Relaxed structures from a DFT study of interstitial O near the interface of SiO2 on 4H-SiC(11-20)

They can include metastable forms and reference structures, such as a clean host or a free molecule. Learned potentials proposed many of the starting structures, and made any amorphous part.

A periodic cell (C80H4O58Si106), relaxed in r2SCAN:
248
Lattice="10.6618 0 0 0 10.0772 0 0.455 0.5969 26.1351" pbc="T T T"
Si 2.791 0.15 0.624
C 2.816 2.073 0.587
C 8.114 2.071 0.552
C 6.389 9.557 0.649
Si 6.325 2.712 0.746
Si 4.558 5.191 0.717
C 4.547 7.085 0.668
C 10.041 7.176 0.733
Si 6.32 7.685 0.722
Si 8.111 0.174 0.754
Si 1.012 2.618 0.764
C 0.904 4.512 0.762
C 6.329 4.597 0.777
Si 9.877 5.311 0.752
C 1.072 9.494 0.76
Si 1.168 7.646 0.881
Si 0.119 0.155 2.232
Si 5.428 0.177 2.175
Si 3.692 2.671 2.187
Si 9.013 2.71 2.153
C 3.669 4.554 2.235
C 7.257 7.104 2.242
Si 9.042 7.748 2.237
C 3.661 9.619 2.202
C 0.113 2.041 2.26
C 5.46 2.06 2.27
C 9.008 4.604 2.26
Si 1.891 5.155 2.279
Si 7.231 5.212 2.299
Si 3.706 7.713 2.256
C 9.012 9.633 2.254
C 1.972 7.024 2.371
C 2.788 2.057 3.742
C 8.125 2.079 3.73
C 6.345 9.617 3.729
Si 2.79 0.165 3.754
Si 8.119 0.185 3.773
Si 1.006 2.672 3.794
Si 6.343 2.683 3.792
C 1.005 4.553 3.813
C 6.337 4.572 3.809
Si 4.563 5.198 3.781
Si 9.899 5.203 3.8
C 4.601 7.098 3.78
C 9.908 7.102 3.786
Si 1.027 7.711 3.825
Si 6.369 7.731 3.779
C 1.02 9.601 3.771
Si 0.126 0.163 5.315
Si 5.456 0.167 5.292
C 0.121 2.054 5.327
C 5.456 2.059 5.323
Si 3.677 2.681 5.296
Si 9.01 2.688 5.298
C 3.678 4.571 5.318
C 9.009 4.576 5.328
Si 1.903 5.199 5.337
Si 7.233 5.207 5.334
C 1.914 7.094 5.349
C 7.245 7.103 5.319
Si 3.69 7.722 5.313
Si 9.017 7.728 5.321
C 3.68 9.611 5.297
C 9.006 9.619 5.31
Si 2.792 0.166 6.842
Si 8.121 0.17 6.848
C 2.788 2.061 6.837
C 8.119 2.064 6.842
C 4.578 7.1 6.846
C 6.344 9.615 6.837
Si 1.011 2.684 6.865
Si 6.342 2.686 6.861
C 1.015 4.572 6.871
C 6.346 4.575 6.866
Si 4.571 5.205 6.856
Si 9.902 5.207 6.861
C 9.907 7.103 6.856
Si 1.022 7.725 6.872
Si 6.352 7.727 6.85
C 1.014 9.613 6.855
C 5.453 2.064 8.399
C 10.782 2.065 8.409
Si 3.675 2.685 8.38
Si 9.007 2.69 8.389
C 3.683 4.574 8.393
C 9.015 4.578 8.394
Si 1.909 5.207 8.406
Si 7.239 5.209 8.398
C 1.913 7.103 8.402
C 7.244 7.104 8.385
Si 3.689 7.725 8.381
Si 9.019 7.729 8.392
C 3.678 9.613 8.381
C 9.008 9.618 8.386
Si 5.454 10.246 8.383
Si 10.785 10.248 8.396
C 2.782 2.06 9.909
C 8.114 2.067 9.928
Si 6.338 2.689 9.943
C 1.023 4.578 9.947
C 6.354 4.578 9.937
Si 4.578 5.205 9.93
Si 9.911 5.211 9.926
C 4.586 7.099 9.905
C 9.917 7.106 9.924
Si 1.027 7.731 9.936
Si 6.36 7.73 9.919
C 1.007 9.623 9.937
C 6.34 9.619 9.922
Si 2.785 10.244 9.922
Si 8.117 10.249 9.924
Si 1.008 2.691 9.955
Si 3.663 2.683 11.441
C 7.275 7.108 11.445
Si 3.699 7.716 11.435
C 5.439 2.07 11.486
C 10.768 2.084 11.517
Si 8.998 2.695 11.467
C 3.691 4.566 11.466
C 9.029 4.583 11.46
Si 1.924 5.213 11.483
Si 7.252 5.211 11.469
C 1.925 7.107 11.464
Si 9.046 7.739 11.464
C 3.673 9.607 11.46
C 9.002 9.626 11.46
Si 5.438 10.255 11.46
Si 10.777 10.261 11.482
C 2.731 2.04 12.922
C 4.646 7.041 12.906
C 8.078 2.053 12.998
Si 6.325 2.695 13.043
C 6.374 4.577 13.024
Si 4.593 5.164 13.011
Si 9.946 5.237 12.975
C 9.95 7.119 13.007
Si 1.07 7.749 13.017
Si 6.38 7.744 12.956
C 0.994 9.625 13.018
C 6.301 9.635 12.992
Si 2.76 10.238 12.996
Si 8.079 10.233 12.994
Si 1.013 2.73 13.07
C 1.076 4.627 13.056
Si 3.562 2.601 14.447
Si 8.967 2.739 14.445
Si 3.857 7.687 14.406
C 9.032 4.619 14.483
Si 7.282 5.308 14.503
C 2.073 7.212 14.536
C 7.26 7.168 14.501
Si 9.018 7.71 14.532
C 3.717 9.529 14.484
C 8.984 9.565 14.475
Si 10.694 10.223 14.523
C 5.35 2.048 14.57
C 10.712 2.042 14.594
C 3.72 4.505 14.596
Si 1.988 5.333 14.607
Si 5.443 10.232 14.583
H 8.492 9.94 15.38
H 2.863 2.087 15.641
O 4.762 7.275 15.742
O 0.955 5.061 15.834
O 3.056 9.487 15.81
O 6.197 9.482 15.838
O 5.465 2.701 15.885
O 6.431 5.016 15.867
Si 10.01 5.322 15.921
O 9.699 6.933 15.857
O 0.557 9.468 15.875
O 0.323 2.439 16.003
O 8.434 2.35 15.963
Si 4.983 4.293 15.997
Si 6.3 7.835 15.971
Si 1.783 8.411 15.965
Si 9.664 2.817 16.945
O 9.587 4.437 17.224
O 1.679 7.598 17.346
O 4.348 4.627 17.429
O 6.976 7.519 17.413
O 9.648 2.077 18.343
Si 1.77 7.822 18.941
Si 7.22 8.136 18.904
Si 4.566 4.311 18.991
O 8.656 8.906 18.973
O 3.349 8.072 19.191
O 5.911 9.056 19.179
O 3.976 2.87 19.329
O 6.141 4.309 19.327
O 0.685 8.973 19.311
O 3.779 10.477 19.56
O 1.434 6.518 19.85
Si 4.442 9.059 19.846
Si 9.32 2.138 19.92
O 3.796 5.389 19.89
Si 9.897 9.253 19.982
O 7.284 7.043 20.075
O 7.767 2.441 20.195
Si 3.334 1.746 20.259
O 1.738 1.967 20.274
O 9.729 0.697 20.469
Si 6.87 3.7 20.641
O 10.199 3.244 20.702
Si 2.507 5.736 20.794
Si 1.017 2.998 21.287
O 7.752 4.854 21.314
O 1.801 4.408 21.37
O 9.86 8.463 21.38
O 4.562 8.727 21.424
Si 7.228 6.358 21.541
O 5.763 3.298 21.727
O 3.779 1.72 21.813
O 3.053 6.633 22.032
O 5.7 6.457 22.074
Si 4.438 7.418 22.369
O 8.228 7.01 22.611
Si 5.042 2.225 22.674
O 1.016 2.332 22.774
Si 9.068 8.355 22.773
O 6.038 1.018 23
O 7.981 9.489 23.116
Si 7.278 0.601 23.945
O 4.448 7.902 23.912
O 8.389 1.782 23.993
O 4.525 2.887 24.042
O 10.169 8.266 23.962
O 10.06 3.804 24.083
O 7.214 5.326 24.09
Si 0.882 3.149 24.154
O 7.362 3.907 24.32
O 2.236 4.036 24.341
Si 8.77 3.124 24.805
Si 3.644 3.661 25.127
Si 3.97 8.35 25.377
Si 10.301 8.936 25.416
O 6.493 10.466 25.388
O 4.302 5.095 25.539
Si 7.707 5.964 25.519
O 7.499 7.578 25.535
O 0.949 9.937 25.537
O 3.87 9.989 25.485
O 0.769 2.435 25.615
O 9.117 10.014 25.599
O 9.281 5.592 25.663
O 2.481 7.733 25.698
H 5.935 2.776 25.82
H 1.89 5.506 26.03

A periodic cell (C80H4O58Si106, charge +2), relaxed in r2SCAN:
248
Lattice="10.6618 0 0 0 10.0772 0 0.455 0.5969 26.1351" pbc="T T T"
C 8.094 2.085 0.536
Si 2.785 0.177 0.616
C 2.812 2.094 0.585
Si 8.103 0.207 0.747
Si 1.004 2.638 0.749
C 0.88 4.535 0.744
Si 4.561 5.2 0.688
Si 9.846 5.351 0.721
C 4.538 7.096 0.655
C 10.026 7.213 0.74
C 1.059 9.518 0.75
C 6.374 9.597 0.664
Si 6.309 2.701 0.773
C 6.317 4.577 0.797
Si 6.281 7.731 0.765
Si 1.15 7.659 0.88
Si 9.002 2.728 2.127
Si 0.105 0.174 2.236
Si 5.412 0.195 2.188
Si 3.673 2.691 2.179
C 3.657 4.574 2.22
C 8.997 4.622 2.24
C 7.245 7.118 2.247
Si 3.696 7.725 2.247
Si 9.028 7.768 2.238
C 3.646 9.63 2.2
C 0.103 2.058 2.255
C 5.434 2.065 2.283
Si 1.872 5.17 2.257
Si 7.22 5.227 2.276
C 9 9.653 2.251
C 1.962 7.042 2.37
C 2.775 2.072 3.741
C 8.115 2.095 3.722
C 6.335 9.628 3.733
Si 2.783 0.18 3.753
Si 8.108 0.203 3.77
Si 0.994 2.688 3.784
Si 6.332 2.702 3.787
C 0.994 4.568 3.805
C 6.328 4.588 3.804
Si 4.551 5.213 3.765
Si 9.886 5.217 3.781
C 4.59 7.111 3.776
C 9.898 7.116 3.784
Si 1.018 7.724 3.824
Si 6.358 7.742 3.784
C 1.011 9.615 3.768
Si 0.117 0.177 5.314
Si 5.448 0.179 5.295
C 0.112 2.066 5.325
C 5.447 2.07 5.324
Si 3.668 2.695 5.288
Si 9.001 2.703 5.286
C 3.67 4.583 5.312
C 9 4.587 5.322
Si 1.895 5.212 5.325
Si 7.224 5.22 5.323
C 1.907 7.105 5.348
C 7.239 7.114 5.321
Si 3.683 7.734 5.31
Si 9.01 7.74 5.319
C 3.674 9.623 5.297
C 8.999 9.63 5.306
Si 2.786 0.176 6.841
Si 8.115 0.181 6.848
C 2.782 2.07 6.836
C 8.113 2.073 6.84
Si 4.565 5.217 6.845
Si 9.897 5.219 6.85
C 4.573 7.109 6.844
C 6.341 9.623 6.838
Si 1.006 2.696 6.856
Si 6.338 2.698 6.852
C 1.009 4.582 6.868
C 6.34 4.584 6.865
C 9.903 7.113 6.854
Si 1.018 7.734 6.869
Si 6.348 7.736 6.85
C 1.01 9.623 6.853
C 5.447 2.069 8.398
C 10.777 2.072 8.406
Si 3.67 2.696 8.37
Si 9.005 2.701 8.379
C 3.68 4.582 8.39
C 9.011 4.585 8.391
Si 1.906 5.218 8.396
Si 7.238 5.22 8.388
C 1.911 7.111 8.401
C 7.243 7.111 8.385
Si 3.686 7.732 8.379
Si 9.017 7.737 8.389
C 3.677 9.621 8.382
C 9.007 9.625 8.385
Si 5.451 10.253 8.382
Si 10.781 10.257 8.394
C 2.777 2.065 9.905
C 8.112 2.071 9.928
Si 1.004 2.702 9.943
Si 6.34 2.7 9.927
C 1.023 4.585 9.944
C 6.353 4.582 9.936
Si 4.578 5.215 9.92
Si 9.911 5.22 9.918
C 4.586 7.106 9.905
C 9.918 7.112 9.923
Si 1.027 7.737 9.934
Si 6.362 7.734 9.918
C 1.008 9.629 9.935
C 6.342 9.623 9.923
Si 2.784 10.25 9.921
Si 8.117 10.254 9.923
Si 3.659 2.694 11.424
C 7.279 7.11 11.445
Si 3.701 7.72 11.434
C 5.434 2.069 11.482
C 10.767 2.088 11.517
Si 8.997 2.705 11.457
C 3.692 4.572 11.464
C 9.031 4.587 11.459
Si 1.925 5.222 11.475
Si 7.258 5.217 11.459
C 1.928 7.113 11.464
Si 9.051 7.742 11.463
C 3.676 9.611 11.462
C 9.005 9.63 11.459
Si 5.44 10.253 11.459
Si 10.78 10.266 11.48
C 2.735 2.043 12.918
C 4.651 7.049 12.91
C 8.073 2.049 13.009
Si 6.328 2.702 13.003
C 6.374 4.572 13.024
Si 4.598 5.17 13.004
Si 9.951 5.244 12.976
C 9.956 7.126 13.008
Si 6.392 7.738 12.959
Si 1.077 7.755 13.015
C 0.999 9.631 13.016
C 6.31 9.632 12.991
Si 2.766 10.242 12.992
Si 8.091 10.231 12.997
Si 1.008 2.743 13.06
C 1.083 4.634 13.053
Si 3.54 2.623 14.438
Si 3.877 7.678 14.422
Si 8.972 2.748 14.453
C 9.043 4.623 14.483
Si 7.297 5.304 14.504
C 2.087 7.23 14.537
C 7.266 7.162 14.506
Si 9.029 7.709 14.54
C 3.716 9.547 14.504
C 8.99 9.568 14.48
Si 10.705 10.225 14.526
C 5.351 2.029 14.614
C 10.722 2.046 14.592
C 3.729 4.507 14.594
Si 1.993 5.342 14.605
Si 5.489 10.204 14.592
H 8.507 9.948 15.389
H 2.878 2.092 15.646
O 5.514 2.69 15.848
O 0.968 5.073 15.832
O 4.773 7.265 15.753
O 3.071 9.503 15.803
O 6.441 4.987 15.862
Si 10.021 5.327 15.932
O 9.714 6.938 15.857
O 0.573 9.482 15.877
O 6.216 9.46 15.85
O 8.451 2.35 15.967
O 0.335 2.451 15.981
Si 4.98 4.307 16.002
Si 6.319 7.811 15.996
Si 1.788 8.418 15.986
Si 9.682 2.816 16.956
O 9.601 4.436 17.224
O 1.691 7.591 17.346
O 4.338 4.577 17.428
O 6.995 7.471 17.42
O 9.693 2.061 18.336
Si 7.222 8.105 18.919
Si 4.554 4.249 19.001
Si 1.785 7.789 18.956
O 8.669 8.845 18.98
O 5.917 9.047 19.127
O 3.37 8.029 19.173
O 3.949 2.809 19.302
O 6.129 4.237 19.317
O 0.694 8.931 19.323
O 3.77 10.423 19.599
O 1.451 6.478 19.85
Si 4.464 9.012 19.836
Si 9.334 2.105 19.914
O 3.802 5.336 19.893
Si 9.905 9.214 19.992
O 7.774 2.391 20.148
O 7.225 7.023 20.102
Si 3.304 1.703 20.259
O 1.709 1.93 20.261
O 9.737 0.663 20.451
Si 6.871 3.63 20.627
O 10.188 3.215 20.714
Si 2.514 5.69 20.802
Si 1.008 2.961 21.291
O 7.738 4.795 21.297
O 1.8 4.366 21.373
O 9.847 8.447 21.396
O 4.643 8.629 21.391
Si 7.24 6.302 21.551
O 5.796 3.191 21.73
O 3.724 1.722 21.819
O 3.084 6.578 22.032
O 5.745 6.38 22.188
Si 4.467 7.361 22.379
O 8.315 6.888 22.591
Si 5.009 2.163 22.674
O 1.01 2.291 22.777
Si 9.054 8.299 22.783
O 5.928 0.895 23.014
O 7.944 9.423 23.141
Si 7.211 0.552 23.93
O 8.218 1.83 23.917
O 4.386 7.93 23.889
O 4.543 2.881 24.039
O 10.165 8.273 23.971
O 10.046 3.743 24.093
Si 0.871 3.11 24.153
O 2.223 4.013 24.335
O 7.553 4.27 24.418
Si 8.688 3.125 24.743
O 6.879 6.863 24.713
Si 3.641 3.663 25.103
Si 7.67 5.565 25.374
Si 3.95 8.367 25.358
Si 10.271 8.954 25.412
O 6.469 10.482 25.415
O 4.307 5.099 25.512
O 7.589 7.861 25.528
O 3.851 10.005 25.485
O 0.777 2.416 25.627
O 9.264 5.712 25.624
O 0.942 9.952 25.553
O 9.131 10.089 25.576
O 2.465 7.751 25.706
H 5.971 2.818 25.78
H 1.871 5.521 26.009

A periodic cell (C80H4O58Si106), relaxed in r2SCAN:
248
Lattice="10.6618 0 0 0 10.0772 0 0.455 0.5969 26.1351" pbc="T T T"
C 8.118 2.087 0.542
Si 2.804 0.148 0.62
C 2.836 2.072 0.59
C 6.407 9.529 0.64
Si 8.116 0.183 0.735
Si 4.575 5.184 0.721
Si 9.883 5.348 0.747
C 4.555 7.076 0.665
C 10.051 7.214 0.74
Si 6.342 7.644 0.688
Si 1.031 2.625 0.769
Si 6.345 2.737 0.759
C 0.91 4.521 0.756
C 6.357 4.598 0.786
C 1.085 9.503 0.753
Si 1.175 7.659 0.881
Si 9.035 2.727 2.147
Si 0.13 0.163 2.224
Si 5.443 0.156 2.169
C 5.468 2.044 2.243
Si 3.702 2.67 2.184
C 3.683 4.552 2.24
C 7.271 7.105 2.232
Si 9.049 7.76 2.235
C 3.673 9.614 2.197
C 9.018 9.648 2.24
C 0.127 2.048 2.261
C 9.028 4.614 2.256
Si 1.902 5.158 2.274
Si 7.253 5.218 2.289
Si 3.717 7.708 2.251
C 1.981 7.028 2.368
Si 2.801 0.164 3.749
C 2.8 2.057 3.739
C 8.137 2.085 3.719
C 6.356 9.617 3.727
Si 8.128 0.191 3.764
Si 1.018 2.677 3.794
Si 6.355 2.685 3.777
C 1.018 4.558 3.811
C 6.35 4.573 3.803
Si 4.577 5.199 3.781
Si 9.911 5.209 3.797
C 4.611 7.098 3.777
C 9.917 7.109 3.784
Si 1.037 7.714 3.821
Si 6.38 7.73 3.769
C 1.029 9.605 3.765
Si 0.135 0.166 5.309
Si 5.465 0.167 5.287
C 0.131 2.057 5.324
C 5.467 2.06 5.31
Si 3.687 2.683 5.292
Si 9.02 2.693 5.292
C 3.689 4.573 5.317
C 9.02 4.579 5.325
Si 1.914 5.201 5.335
Si 7.243 5.208 5.33
C 1.923 7.097 5.347
C 7.254 7.104 5.314
Si 3.7 7.723 5.31
Si 9.025 7.731 5.317
C 3.69 9.612 5.294
C 9.015 9.623 5.303
Si 2.8 0.167 6.838
Si 8.129 0.172 6.843
C 2.798 2.062 6.834
C 8.128 2.067 6.837
C 4.586 7.101 6.844
Si 6.36 7.728 6.846
C 6.352 9.617 6.834
Si 1.02 2.686 6.863
Si 6.351 2.688 6.853
C 1.024 4.574 6.87
C 6.355 4.576 6.863
Si 4.58 5.206 6.855
Si 9.911 5.209 6.859
C 9.915 7.106 6.855
Si 1.03 7.727 6.87
C 1.022 9.615 6.852
C 5.461 2.065 8.393
C 10.79 2.067 8.407
Si 3.682 2.686 8.377
Si 9.014 2.691 8.386
C 3.691 4.575 8.392
C 9.022 4.58 8.392
Si 1.916 5.208 8.405
Si 7.247 5.21 8.396
C 1.92 7.104 8.402
C 7.251 7.105 8.383
Si 3.696 7.726 8.379
Si 9.025 7.731 8.39
C 3.685 9.614 8.379
C 9.015 9.62 8.383
Si 5.462 10.247 8.379
Si 10.792 10.25 8.393
C 2.789 2.061 9.907
C 8.121 2.068 9.927
Si 6.345 2.69 9.94
C 1.03 4.579 9.946
C 6.361 4.579 9.936
Si 4.584 5.206 9.93
Si 9.916 5.211 9.925
C 4.591 7.1 9.905
C 9.922 7.107 9.924
Si 1.032 7.732 9.936
Si 6.366 7.73 9.918
C 1.013 9.624 9.935
C 6.346 9.62 9.921
Si 2.792 10.245 9.921
Si 8.124 10.25 9.922
Si 1.014 2.692 9.953
Si 3.668 2.683 11.44
C 7.279 7.108 11.447
Si 3.704 7.716 11.434
C 5.445 2.071 11.485
C 10.773 2.084 11.517
Si 9.003 2.695 11.467
C 3.696 4.566 11.466
C 9.034 4.583 11.46
Si 1.929 5.213 11.483
Si 7.257 5.211 11.469
C 1.929 7.108 11.466
Si 9.05 7.739 11.464
C 3.678 9.607 11.461
C 9.006 9.626 11.46
Si 5.443 10.255 11.46
Si 10.782 10.261 11.48
C 2.736 2.04 12.921
C 4.648 7.041 12.907
C 8.084 2.053 13.001
Si 6.33 2.694 13.044
C 6.378 4.577 13.025
Si 4.597 5.164 13.011
Si 9.949 5.236 12.977
C 9.953 7.118 13.009
Si 1.072 7.748 13.018
Si 6.383 7.744 12.959
C 0.997 9.625 13.017
C 6.304 9.635 12.994
Si 2.764 10.237 12.997
Si 8.083 10.233 12.994
Si 1.018 2.73 13.069
C 1.08 4.627 13.056
Si 3.565 2.6 14.447
Si 3.856 7.686 14.407
Si 8.972 2.737 14.451
C 9.035 4.617 14.486
Si 7.285 5.307 14.504
C 2.073 7.212 14.54
C 7.261 7.167 14.506
Si 9.02 7.708 14.535
C 3.719 9.527 14.489
C 8.987 9.564 14.475
Si 10.696 10.223 14.521
C 5.354 2.047 14.573
C 10.718 2.042 14.595
C 3.723 4.504 14.596
Si 1.99 5.332 14.607
Si 5.446 10.23 14.586
H 8.495 9.941 15.38
H 2.866 2.087 15.64
O 4.759 7.269 15.743
O 0.959 5.06 15.835
O 3.058 9.482 15.817
O 6.198 9.477 15.842
O 5.466 2.701 15.888
O 6.434 5.014 15.868
Si 10.013 5.319 15.924
O 9.7 6.93 15.861
O 0.559 9.473 15.874
O 8.447 2.345 15.974
O 0.334 2.435 16.005
Si 4.985 4.295 15.998
Si 6.295 7.829 15.976
Si 1.781 8.411 15.97
Si 9.679 2.81 16.954
O 9.597 4.431 17.228
O 4.349 4.638 17.43
O 6.947 7.507 17.428
O 1.648 7.607 17.355
O 9.679 2.074 18.356
Si 7.18 8.137 18.916
Si 4.536 4.306 18.992
Si 1.714 7.803 18.954
O 8.601 8.934 18.964
O 3.291 8.049 19.224
O 5.852 9.028 19.191
O 3.978 2.843 19.29
O 0.622 8.94 19.348
O 6.101 4.333 19.367
O 3.717 10.462 19.561
O 1.375 6.487 19.846
Si 9.309 2.128 19.926
O 3.727 5.349 19.894
Si 4.383 9.048 19.858
Si 9.829 9.235 20.002
O 7.296 7.07 20.11
Si 3.294 1.753 20.229
O 1.702 1.999 20.24
O 7.755 2.46 20.153
O 9.69 0.682 20.491
O 10.162 3.223 20.75
Si 6.858 3.698 20.651
Si 2.449 5.722 20.802
Si 0.991 2.984 21.306
O 7.717 4.864 21.336
O 1.749 4.406 21.41
O 9.724 8.411 21.38
O 4.499 8.742 21.441
Si 7.178 6.363 21.56
O 3.717 1.766 21.789
O 5.801 3.231 21.76
O 5.628 6.452 22.015
O 2.996 6.638 22.027
Si 4.384 7.416 22.364
Si 4.992 2.191 22.669
O 8.117 6.988 22.721
O 1.026 2.281 22.778
Si 8.992 8.338 22.81
O 5.895 0.909 22.997
O 7.966 9.537 23.133
Si 7.171 0.607 23.937
O 4.433 7.876 23.911
O 8.106 1.939 23.953
O 4.536 2.878 24.047
O 10.135 8.276 23.961
O 10.08 3.704 24.118
Si 0.907 3.08 24.173
O 7.917 4.534 24.173
O 2.241 3.999 24.337
O 6.584 5.199 24.257
Si 8.726 3.144 24.811
Si 3.65 3.657 25.133
Si 7.676 5.873 25.407
Si 3.972 8.338 25.38
Si 10.298 8.96 25.409
O 6.461 10.458 25.402
O 7.475 7.521 25.492
O 0.969 9.932 25.525
O 3.871 9.979 25.48
O 9.146 10.097 25.543
O 0.812 2.393 25.642
O 4.269 5.1 25.561
H 6.082 2.909 25.686
O 9.303 5.708 25.664
O 2.482 7.73 25.702
H 1.902 5.512 26.026

A periodic cell (C80H4O58Si106, charge +1, net moment 1 μB), relaxed in r2SCAN:
248
Lattice="10.6618 0 0 0 10.0772 0 0.455 0.5969 26.1351" pbc="T T T"
C 8.112 2.175 0.48
Si 2.815 0.184 0.623
C 2.828 2.099 0.584
C 4.59 7.116 0.648
Si 6.417 7.683 0.578
C 6.433 9.586 0.61
Si 8.138 0.27 0.694
Si 6.332 2.708 0.742
C 0.901 4.56 0.741
Si 4.464 5.23 0.746
Si 9.893 5.404 0.695
C 10.059 7.269 0.722
Si 1.018 2.661 0.756
C 1.102 9.544 0.756
C 6.191 4.58 0.864
Si 1.184 7.7 0.882
Si 9.024 2.768 2.11
Si 0.134 0.203 2.217
Si 5.453 0.175 2.155
C 5.455 2.066 2.239
Si 3.682 2.701 2.181
C 9.02 4.66 2.201
C 7.278 7.139 2.174
Si 3.736 7.745 2.239
Si 9.055 7.804 2.213
C 3.682 9.646 2.195
C 9.02 9.695 2.211
C 0.118 2.087 2.251
C 3.61 4.58 2.264
Si 1.862 5.19 2.281
Si 7.257 5.261 2.265
C 1.988 7.06 2.362
Si 2.802 0.192 3.745
Si 8.132 0.221 3.744
C 2.789 2.082 3.736
C 8.134 2.118 3.697
Si 6.378 7.75 3.737
C 6.363 9.638 3.711
Si 1.006 2.706 3.787
Si 6.351 2.706 3.764
C 0.987 4.587 3.813
C 6.336 4.596 3.768
Si 4.554 5.224 3.767
Si 9.895 5.243 3.774
C 4.612 7.122 3.766
C 9.914 7.143 3.766
Si 1.039 7.745 3.812
C 1.029 9.634 3.758
Si 0.134 0.188 5.303
Si 5.466 0.185 5.276
C 0.125 2.079 5.319
C 5.463 2.08 5.3
Si 3.682 2.704 5.285
Si 9.014 2.714 5.278
C 3.68 4.594 5.312
C 9.005 4.602 5.304
Si 1.903 5.224 5.328
Si 7.233 5.229 5.309
C 1.92 7.119 5.34
C 7.25 7.124 5.289
Si 3.699 7.744 5.302
Si 9.022 7.755 5.302
C 3.69 9.632 5.288
C 9.014 9.647 5.289
Si 2.8 0.183 6.834
Si 8.129 0.189 6.834
C 2.795 2.078 6.83
C 8.126 2.084 6.828
Si 6.348 2.702 6.843
C 6.347 4.592 6.849
Si 4.572 5.223 6.847
Si 9.904 5.227 6.845
C 4.583 7.117 6.838
C 9.911 7.123 6.843
Si 6.357 7.743 6.832
C 1.021 9.632 6.847
C 6.353 9.632 6.826
Si 1.016 2.702 6.857
C 1.016 4.591 6.865
Si 1.028 7.744 6.863
C 5.46 2.075 8.389
C 10.788 2.078 8.404
Si 3.68 2.698 8.372
Si 9.013 2.703 8.378
C 3.687 4.587 8.389
C 9.018 4.591 8.383
Si 1.911 5.221 8.4
Si 7.244 5.222 8.384
C 1.917 7.116 8.398
C 7.248 7.116 8.374
Si 3.694 7.737 8.375
Si 9.024 7.742 8.383
C 3.686 9.625 8.378
C 9.014 9.631 8.378
Si 5.462 10.257 8.375
Si 10.792 10.261 8.389
C 2.788 2.067 9.906
C 8.122 2.074 9.925
Si 1.013 2.7 9.949
Si 6.346 2.696 9.932
C 1.028 4.586 9.945
C 6.359 4.584 9.931
Si 4.582 5.214 9.925
Si 9.915 5.219 9.919
C 4.59 7.107 9.905
C 9.92 7.113 9.922
Si 1.031 7.739 9.934
Si 6.365 7.736 9.915
C 1.014 9.631 9.936
C 6.348 9.626 9.922
Si 2.793 10.251 9.92
Si 8.126 10.255 9.919
Si 3.669 2.686 11.435
Si 3.704 7.718 11.437
C 5.446 2.07 11.486
C 10.775 2.086 11.52
Si 9.003 2.698 11.465
C 3.697 4.568 11.468
C 9.035 4.584 11.461
Si 1.929 5.217 11.482
Si 7.258 5.213 11.463
C 1.929 7.11 11.469
C 7.279 7.109 11.451
Si 9.051 7.74 11.465
C 3.68 9.608 11.465
C 9.009 9.627 11.461
Si 5.446 10.253 11.464
Si 10.786 10.263 11.482
C 2.742 2.037 12.925
C 4.649 7.041 12.915
C 8.084 2.046 13.011
Si 6.332 2.69 13.032
C 6.379 4.569 13.028
Si 4.599 5.163 13.011
Si 9.951 5.233 12.98
C 9.953 7.116 13.016
Si 1.074 7.747 13.023
Si 6.388 7.737 12.97
C 1.002 9.623 13.023
C 6.309 9.629 13.004
Si 2.771 10.234 13.002
Si 8.091 10.226 12.998
Si 1.018 2.73 13.071
C 1.084 4.626 13.06
Si 3.559 2.601 14.449
Si 3.863 7.674 14.422
Si 8.977 2.729 14.462
C 9.041 4.607 14.493
Si 7.294 5.295 14.507
C 7.262 7.154 14.526
Si 9.024 7.699 14.547
C 3.723 9.526 14.51
C 8.991 9.556 14.483
Si 10.702 10.216 14.527
C 5.361 2.029 14.602
C 10.725 2.035 14.601
C 3.728 4.498 14.605
Si 1.99 5.328 14.613
C 2.077 7.212 14.553
Si 5.472 10.202 14.608
H 8.5 9.937 15.387
H 2.875 2.081 15.649
O 0.965 5.053 15.844
O 4.757 7.245 15.761
O 3.065 9.48 15.828
O 5.489 2.689 15.881
O 6.444 4.99 15.872
Si 10.017 5.304 15.937
O 9.703 6.916 15.873
O 6.206 9.439 15.872
O 0.564 9.47 15.884
O 8.458 2.329 15.986
O 0.345 2.423 16.008
Si 4.987 4.294 16.003
Si 6.298 7.789 16.015
Si 1.784 8.409 15.99
Si 9.694 2.785 16.969
O 9.609 4.407 17.241
O 1.655 7.618 17.384
O 4.374 4.606 17.45
O 6.915 7.427 17.487
O 9.701 2.026 18.364
Si 4.601 4.25 19.004
Si 1.742 7.746 18.989
Si 7.161 8.09 18.964
O 8.619 8.807 18.966
O 5.862 9.034 19.161
O 4.101 2.755 19.269
O 3.319 8 19.252
O 6.172 4.345 19.365
O 0.625 8.836 19.453
O 3.721 10.394 19.698
Si 9.337 2.055 19.937
O 3.781 5.25 19.946
O 1.435 6.407 19.855
Si 4.421 8.986 19.889
Si 9.808 9.133 20.035
O 1.759 1.998 20.225
O 7.791 2.438 20.167
Si 3.349 1.744 20.254
O 7.212 7.159 20.308
O 9.668 0.587 20.498
Si 6.931 3.704 20.648
O 10.193 3.133 20.771
Si 2.492 5.646 20.831
Si 1.027 2.926 21.328
O 7.821 4.884 21.314
O 1.753 4.362 21.449
O 9.575 8.277 21.401
O 4.654 8.577 21.432
Si 7.196 6.31 21.674
O 3.749 1.862 21.812
O 5.86 3.301 21.763
O 3.058 6.56 22.053
O 5.712 6.323 22.296
Si 4.431 7.332 22.432
Si 5.036 2.272 22.678
O 1.061 2.203 22.789
Si 8.991 8.39 22.887
O 5.916 0.967 22.977
O 8.136 6.905 23.022
O 7.949 9.573 23.116
Si 7.2 0.704 23.919
O 8.126 2.035 23.892
O 4.432 7.908 23.928
O 10.194 8.362 23.949
O 10.14 3.756 24.02
O 4.602 2.971 24.054
O 7.811 4.611 24.123
Si 0.916 3.06 24.155
O 2.253 3.974 24.309
Si 8.701 3.347 24.661
Si 7.993 6.158 24.789
Si 3.644 3.68 25.133
O 7.74 7.792 25.356
Si 3.979 8.378 25.394
Si 10.317 9.043 25.417
O 6.487 10.553 25.383
O 9.401 5.79 25.524
O 1.005 9.981 25.523
O 3.89 10.019 25.482
O 9.194 10.21 25.499
O 0.783 2.427 25.643
O 4.194 5.14 25.577
H 6.047 2.958 25.665
O 6.661 5.792 25.716
O 2.491 7.768 25.706
H 1.914 5.545 26.021
